Computed values

According to r2SCAN meta-GGA, tungsten diffusion by exchange with a vacancy in tantalum carbide (space group Fm-3m) (Ta-site substitutional–vacancy pair, vacancy also on the Ta site) (remark: this method missed its lab check) has an extrinsic diffusion activation energy (fixed vacancy concentration) of 4.83 eV.
At the RPBE on r²SCAN geometries level, cobalt diffusion by exchange with a vacancy in titanium silicon carbide (space group P63/mmc) (Si-site substitutional–vacancy pair, vacancy also on the Si site) (remark: the same calculation in r2SCAN missed its lab check; a lower path may be missing) shows an extrinsic diffusion activation energy (fixed vacancy concentration) of 0.68 eV.
At the RPBE on r²SCAN geometries level, Cr migration by the vacancy mechanism in Al3Sc (space group Pm-3m) (on Al's site, paired with a vacancy of Al) (remark: the same calculation in r2SCAN missed its lab check) shows an extrinsic diffusion activation energy (fixed vacancy concentration) of 1.19 eV.
At the PBEsol on r²SCAN geometries level, gold diffusion by exchange with a vacancy in titanium trialuminide (space group I4/mmm) (Al-site substitutional–vacancy pair, vacancy also on the Al site) (remark: the same calculation in r2SCAN missed its lab check) shows an extrinsic diffusion activation energy (fixed vacancy concentration) of 0.98 eV.
According to r2SCAN meta-GGA, aluminum diffusion by exchange with a vacancy in Ti2CN (space group I41/amd) (atomically ordered alloy, impurity substituting for titanium and paired with a vacant titanium site) (remark: this method missed its lab check) has an extrinsic diffusion activation energy (fixed vacancy concentration) of 4.19 eV.
At the r2SCAN meta-GGA level, manganese diffusion by exchange with a vacancy in ditantalum nitride (space group P-31m) (Ta-site substitutional–vacancy pair, vacancy also on the Ta site) (remark: this method missed its lab check) shows an extrinsic diffusion activation energy (fixed vacancy concentration) of 3.31 eV.
According to r2SCAN meta-GGA, magnesium diffusion by exchange with a vacancy in ruthenium aluminide (space group Pm-3m) (Al-site substitutional–vacancy pair, vacancy also on the Al site) (remark: this method missed its lab check; a structure wasn't relaxed in its final electronic state; an upper bound; the vacancy wasn't relaxed in its final electronic state) has an extrinsic diffusion activation energy (fixed vacancy concentration) of 3.27 eV.
According to r2SCAN meta-GGA, W migration by the vacancy mechanism in Ta2AlC (space group P63/mmc) (on Al's site, paired with a vacancy of Al) (remark: this method missed its lab check) has an extrinsic diffusion activation energy (fixed vacancy concentration) of 1.51 eV.
According to optB86b-vdW on r²SCAN geometries, Al migration by the vacancy mechanism in Ta4N3 (space group I4/mmm) (an ordered alloy, on Ta's site, paired with a vacancy of Ta) (remark: the same calculation in r2SCAN missed its lab check) has an extrinsic diffusion activation energy (fixed vacancy concentration) of 3.62 eV.
According to RPBE on r²SCAN geometries, gold diffusion by exchange with a vacancy in AlTiN2 (space group I41/amd) (atomically ordered alloy, impurity substituting for nitrogen and paired with a vacant nitrogen site) (remark: the same calculation in r2SCAN missed its lab check) has an extrinsic diffusion activation energy (fixed vacancy concentration) of 2.27 eV.
According to PBEsol on r²SCAN geometries, tin diffusion by exchange with a vacancy in nickel monosilicide (space group Pnma) (at a Si lattice site with a paired Si vacancy, cell axes ordered b < a < c) (remark: the same calculation in r2SCAN missed its lab check; an upper bound) has an extrinsic diffusion activation energy (fixed vacancy concentration) of 1.26 eV.
At the optB86b-vdW on r²SCAN geometries level, W migration by the vacancy mechanism in Ti2N (space group P42/mnm) (on Ti's site, paired with a vacancy of Ti) (remark: the same calculation in r2SCAN missed its lab check) shows an extrinsic diffusion activation energy (fixed vacancy concentration) of 3.19 eV.